Simulation summary

SevenNet-0 (machine-learned potential) gives rhombohedral InCu3O2 [R-3m, no. 166] (remark: doubtful: it relaxed to a cell whose proportions differ from the given one's by over 8%) an incompressibility of 76 GPa. PBEsol predicts that orthorhombic lithium iron(II) chloride (Li2FeCl4) [Cmmm, no. 65] has a net spin moment of 0.57 μ_B/atom. SevenNet-0 (machine-learned potential) predicts that monoclinic LaZrC4 [C2/m, no. 12] (remark: doubtful: it relaxed to a cell whose proportions differ from the given one's by over 8%) has a V/N of 13.9 A^3/atom. PBE gives trigonal WHfSTe3 [P3m1, no. 156] an electronic DOS in a window of about ±0.2 eV centered on the Fermi energy of 0.329 states/eV per atom. PBE gives SrMgCl4 [P4/mmm] a density of 2.777 g/cc, an average nearest-neighbour interatomic distance of 2.862 Å, a lattice parameter along the a axis of 4.719 Å, a c-axis length of 6.812 Å and an avg. NN distance at the Cl site (9 neighbors) of 3.127 Å. PBE0@PBE gives Mg4ZrN4 [P-43m] a calculated E_g^dir of 4.572 eV. r2SCAN predicts that trigonal TiNb2CN2 [P3m1, no. 156] has a V/N of 10.5 A^3/atom. LDA gives NiSnP2O8 [C2/m] a heat of formation of -2.02 eV per atom. EAM (force field) predicts that tetragonal AgAl3 [P4/mmm, no. 123] ((001) plane strained biaxially by -1%) (remark: without LO-TO splitting) has a maximum zone-center phonon frequency (no LO-TO splitting) of 284 cm-1. SevenNet-l3i5 (machine-learned potential) predicts that tetragonal thallium metaphosphate (TlPO3) [P-42_1c, no. 114] (+0.5% [001] uniaxial strain) has a V/N of 17.5 A^3/atom. PBE gives orthorhombic BaSrAl8 [Cmmm, no. 65] a heat of formation of -0.23 eV per atom. HSE06 gives tetragonal Sr2TiRuO6 [P4/mmm, no. 123] (remark: doubtful: a missing or small moment may come from starting with too little spin, or none) a net spin moment of 0.01 μ_B/atom.